Computed values

Ba4P2O (110) surface [Cmce], 6.5 Å thick film by HSE06 hybrid DFT => ionisation energy 2.8 eV
BaCF (010) surface [C2/m], 4.3 Å thick film by HISS => ionisation energy 5.7 eV
IrPTe (001) surface [P21/c], 12.1 Å thick film by r2SCAN meta-GGA => ionisation energy 4.9 eV
K2NiF4-type Ba2ZrO4 (100) surface, 6.3 Å thick film by DFT (PBEsol) => ionisation energy 3.7 eV
Rb2NaIrBr6 (10-10) surface [P-3m1], 19.1 Å thick film by r2SCAN meta-GGA => ionisation energy 5.1 eV
ordered Mg0.25Cd0.75S0.5Se0.5 (11-20) surface [R3m], 8.4 Å thick film by r2SCAN meta-GGA => ionisation energy 6.2 eV
α-AgVO3 (001) surface [C2/c], 7.9 Å thick film by r2SCAN+D3(BJ) => ionisation energy 6.9 eV
SrPb2F6 [Immm], (001) surface, 12.4 Å film by r2SCAN meta-GGA => ionisation energy 6.5 eV
Sn2HfF8, 2D sheet by r2SCAN meta-GGA => ionisation energy 6.7 eV
ordered Sn0.75Ge0.25SSe, neutral sulfur-on-selenium antisite defect (S_Se) (site 3 of 4) in a sheet, supercell of 36 atoms by vdW-DF-C09 => ionisation energy 6.2 eV
Ba2MgF6, thin (100)-oriented layer, thickness ≈ 8 Å, indices referred to the ordered cell, Cl substituted for the outermost F by r2SCAN meta-GGA => ionisation energy 7.5 eV
Sr3SiCl2 [Immm], (100) surface, 12.2 Å film by DFT (PBEsol) => ionisation energy 2.3 eV
Si3C (11-20) surface [P-6m2], 8.5 Å thick film by N12 => ionisation energy 4.6 eV
KLi2LuSb2 (11-20) surface [P-3m1], 11.5 Å thick film by HSEsol => ionisation energy 3.9 eV
KAuCl2 (010) surface [C2/m], 14.8 Å thick film by r2SCAN+SOC => ionisation energy 5.9 eV
InGaAlP3 (010) surface [Cc], 17.8 Å thick film by r2SCAN meta-GGA => ionisation energy 5.6 eV